Computed values

Crystal, Space group, System, Method, Computed minimum direct energy gap [eV]
GaAlN2, P4/mmm, "-3% uniaxial strain along [001], other dimensions held", LDA, 2.449